Computed values

- LaYLu<sub>2</sub>O<sub>6</sub> (space group Pmn2<sub>1</sub>, orthorhombic): HSEsol (remark: doubtful: it includes the strain energy of another functional's geometry) LaLuO<sub>3</sub>–YLuO<sub>3</sub> mixing energy (Pnma endmembers as reference) 3.809 meV per atom
- La<sub>3</sub>YLu<sub>4</sub>O<sub>12</sub> (space group Pm, monoclinic): PBEsol LaLuO<sub>3</sub>–YLuO<sub>3</sub> mixing energy (Pnma endmembers as reference) 5.243 meV per atom